CaSn$_2$O$_5$ (C2/c) was studied in rigid-ion Morse (force field), where its average volume per atom equals 14.2 Å3/atom. Fe3C2 (Cmcm) was studied in DFT-r2SCAN (remark: doubtful: it includes the strain energy of another functional's geometry), where its formation energy equals 0.33 eV atom⁻¹.